transition-state theory on rev-vdW-DF2//r²SCAN+rVV10 gives the reaction O-[C3H9Si]* + Hf(NO3)4 → O-Hf(NO3)3* + [C3H9Si]NO3 at a full inhibitor layer of (dimethylamino)trimethylsilane (bound by SiMe3(NMe2) + H* → SiC3H9* + C2H7N; 2.5 per nm²) on amorphous HfO₂ with 6.7 OH/nm² (1.19 nm² cell, gas at 10 Pa) (remark: not checked against measurements; one patch of a glass that a learned potential made; with estimated vibrations) a log10(k/s⁻¹) from the adsorbed state at 250 °C of -9.1.

transition-state theory on optB88-vdW//r²SCAN+rVV10 gives the reaction Mo(CO)6 → Mo(CO)5* + CO* at a full inhibitor layer of 1,2,4-triazole (bound by triazole → C2H2N3* + ½ H2; 5.6 per nm²), less one molecule per cell, on clean TiN (100) facet (1.78 nm² cell, gas at 10 Pa) (remark: not checked against measurements; from a constrained structure, not a true saddle; its electronic state is in doubt; the final products' energy is unknown; with estimated vibrations) a log10(r_net / s⁻¹) per site at 150 °C, competing reactions neglected of -42.5, a log10(r_net / s⁻¹) per site at 250 °C, competing reactions neglected of -34.8 and a log10(r_net / s⁻¹) per site at 350 °C, competing reactions neglected of -29.5.